Formula  Case  Theory  Remark  Result
amorphous oxide of Ga and Zn in the atomic ratio 5:1  O atom (bonded to 2 Ga and 1 Zn; 3.60 Å from the defect) at an O vacancy (charge +2; the missing O was bonded to 3 Ga; nearest metals Ga at 1.9 Å, Ga at 2.8 Å, Ga at 2.9 Å, Ga at 3.1 Å and Ga at 3.6 Å)  LAK on r2SCAN geometries  such values missed their lab check; a learned potential made the glass; includes a lasting rearrangement of the glass  ¹⁷O quadrupolar coupling constant C_Q 4.57 MHz
amorphous oxide of In and Ga in the atomic ratio 1:5  O atom (bonded to 3 Ga; to 4 Ga without the defect; 2.08 Å from the defect) at an O vacancy (charge 0; the missing O was bonded to 3 Ga; nearest metals Ga at 1.7 Å, Ga at 2.2 Å, Ga at 2.2 Å, Ga at 3.4 Å and Ga at 3.5 Å)  HSE06 on r2SCAN geometries  such values missed their lab check; a learned potential made the glass; includes a lasting rearrangement of the glass  ¹⁷O quadrupolar coupling constant C_Q 5.54 MHz
amorphous In-Ga-Zn-O (In:Ga:Zn = 1:1:2)  O atom (bonded to 1 In and 3 Zn; 3.17 Å from the defect) at an O vacancy holding one H (charge -1; as H on metal; the missing O was bonded to 1 In, 1 Ga and 2 Zn; nearest metals In at 1.7 Å, Zn at 2.1 Å, Zn at 2.2 Å, Ga at 2.6 Å and Ga at 3.5 Å)  r²SCAN  such values missed their lab check; a learned potential made the glass; metals trap two of the electrons, and in HSE06 such forms are almost never as stable as charge +1  ¹⁷O quadrupolar coupling constant C_Q 3.24 MHz; electric-field-gradient (EFG) asymmetry η 0.41
amorphous form of In2O3  O atom (bonded to 3 In; 3.61 Å from the defect) at an O vacancy holding one H (charge +1; as H on metal; the missing O was bonded to 4 In; nearest metals In at 2.0 Å, In at 2.1 Å, In at 2.2 Å, In at 2.9 Å and In at 3.5 Å)  LAK on r2SCAN geometries  such values missed their lab check; a learned potential made the glass  ¹⁷O quadrupolar coupling constant C_Q 5.02 MHz
amorphous oxide of In and Ga in the atomic ratio 3:1  O atom (bonded to 3 In and 1 Ga; 2.77 Å from the defect) at an O vacancy holding one H (charge -1; as H on metal; the missing O was bonded to 3 In and 1 Ga; nearest metals In at 2.1 Å, In at 2.2 Å, Ga at 2.5 Å, In at 2.7 Å and In at 3.6 Å)  r²SCAN  such values missed their lab check; a learned potential made the glass; it may ionize in a larger cell; metals trap two of the electrons, and in HSE06 such forms are almost never as stable as charge +1  ¹⁷O quadrupolar coupling constant C_Q 3.99 MHz; electric-field-gradient (EFG) asymmetry η 0.70
amorphous In-Ga-Zn-O (In:Ga:Zn = 3:2:1)  O atom (bonded to 1 In and 2 Ga; 2.15 Å from the defect) at interstitial H (charge +1; as a hydroxyl; nearest metals In at 2.5 Å, In at 2.5 Å, In at 2.6 Å, In at 3.1 Å and Ga at 3.3 Å)  r²SCAN  such values missed their lab check; a learned potential made the glass; the sign means little, as η is near 1  ¹⁷O quadrupolar coupling constant C_Q 4.69 MHz; electric-field-gradient (EFG) asymmetry η 0.92
amorphous oxide of Ga and Zn in the atomic ratio 1:5  O atom (bonded to 4 Zn; 2.88 Å from the defect) at an O vacancy (charge +2; the missing O was bonded to 1 Ga and 3 Zn; nearest metals Zn at 2.3 Å, Zn at 2.4 Å, Zn at 2.5 Å, Ga at 3.1 Å and Zn at 3.4 Å)  LAK on r2SCAN geometries  such values missed their lab check; a learned potential made the glass; includes a lasting rearrangement of the glass  ¹⁷O quadrupolar coupling constant C_Q -0.75 MHz
amorphous In-Ga oxide (In:Ga = 2:1)  O atom (bonded to 2 In and 1 Ga; 3.77 Å from the defect) at an O vacancy holding one H (charge +1; as H on metal; the missing O was bonded to 4 In; nearest metals In at 2.0 Å, In at 2.2 Å, In at 2.3 Å, In at 2.6 Å and In at 3.6 Å)  LAK on r2SCAN geometries  such values missed their lab check; a learned potential made the glass  ¹⁷O quadrupolar coupling constant C_Q -3.13 MHz
amorphous In-Ga-Zn-O (In:Ga:Zn = 10:1:1)  O atom (bonded to 4 In; 3.68 Å from the defect) at an O vacancy (charge +2; the missing O was bonded to 4 In; nearest metals In at 2.1 Å, In at 2.4 Å, In at 2.4 Å, In at 2.7 Å and In at 3.6 Å)  LAK on r2SCAN geometries  such values missed their lab check; a learned potential made the glass  ¹⁷O quadrupolar coupling constant C_Q 2.02 MHz
amorphous oxide of In and Zn in the atomic ratio 2:1  O atom (bonded to 2 In and 2 Zn; 2.79 Å from the defect) at interstitial H (charge -1; as a hydroxyl; nearest metals Zn at 2.4 Å, In at 2.6 Å, In at 2.7 Å, Zn at 2.8 Å and In at 2.9 Å)  LAK on r2SCAN geometries  such values missed their lab check; a learned potential made the glass; it may ionize in a larger cell; metals trap two of the electrons, and in HSE06 such forms are almost never as stable as charge +1; includes a lasting rearrangement of the glass  ¹⁷O quadrupolar coupling constant C_Q 3.42 MHz
amorphous Ga-Zn oxide (Ga:Zn = 1:2)  O atom (bonded to 3 Ga; 2.93 Å from the defect) at an O vacancy holding one H (charge -1; as H on metal; the missing O was bonded to 1 Ga and 3 Zn; nearest metals Ga at 1.7 Å, Zn at 1.9 Å, Zn at 2.1 Å, Zn at 2.3 Å and Ga at 3.5 Å)  r²SCAN  such values missed their lab check; a learned potential made the glass; metals trap two of the electrons, and in HSE06 such forms are almost never as stable as charge +1  ¹⁷O quadrupolar coupling constant C_Q 5.70 MHz; electric-field-gradient (EFG) asymmetry η 0.29
amorphous oxide of Ga and Zn in the atomic ratio 2:1  O atom (bonded to 2 Ga and 1 Zn; 3.33 Å from the defect) at an O vacancy (charge 0; the missing O was bonded to 2 Ga and 1 Zn; nearest metals Ga at 1.4 Å, Ga at 1.7 Å, Zn at 2.1 Å, Ga at 3.5 Å and Ga at 3.8 Å)  LAK on r2SCAN geometries  such values missed their lab check; a learned potential made the glass  ¹⁷O quadrupolar coupling constant C_Q 4.66 MHz
amorphous oxide of Ga and Zn in the atomic ratio 1:1  O atom (bonded to 1 Ga and 3 Zn; 3.00 Å from the defect) at an O vacancy (charge 0; the missing O was bonded to 2 Ga and 1 Zn; nearest metals Ga at 1.2 Å, Ga at 1.7 Å, Zn at 2.7 Å, Ga at 3.1 Å and Zn at 3.3 Å)  HSE06 on r2SCAN geometries  such values missed their lab check; a learned potential made the glass  ¹⁷O quadrupolar coupling constant C_Q 2.93 MHz
amorphous In-Ga-Zn-O (In:Ga:Zn = 1:4:1)  O atom (bonded to 3 Ga; 3.33 Å from the defect) at interstitial H (charge -1; as a hydroxyl; nearest metals Zn at 2.4 Å, Ga at 2.4 Å, Ga at 2.4 Å, Ga at 2.5 Å and Ga at 2.7 Å)  LAK on r2SCAN geometries  such values missed their lab check; a learned potential made the glass; metals trap two of the electrons, and in HSE06 such forms are almost never as stable as charge +1; includes a lasting rearrangement of the glass  ¹⁷O quadrupolar coupling constant C_Q 4.89 MHz
amorphous In-Ga-Zn-O (In:Ga:Zn = 2:3:1)  O atom (bonded to 1 In and 2 Ga at 1.84 to 2.25 Å), melt-quench model no. 7, without defects  r2SCAN with semicore states  such values missed their lab check; a learned potential made the glass; the sign means little, as η is near 1  ¹⁷O quadrupolar coupling constant C_Q -5.47 MHz
amorphous oxide of In and Ga in the atomic ratio 1:1  O atom (bonded to 3 Ga; 3.28 Å from the defect) at interstitial H (charge -1; as a hydroxyl; nearest metals Ga at 2.3 Å, Ga at 2.5 Å, In at 2.6 Å, Ga at 2.6 Å and In at 2.9 Å)  r²SCAN  such values missed their lab check; a learned potential made the glass; metals trap two of the electrons, and in HSE06 such forms are almost never as stable as charge +1; includes a lasting rearrangement of the glass  ¹⁷O quadrupolar coupling constant C_Q 5.32 MHz; electric-field-gradient (EFG) asymmetry η 0.57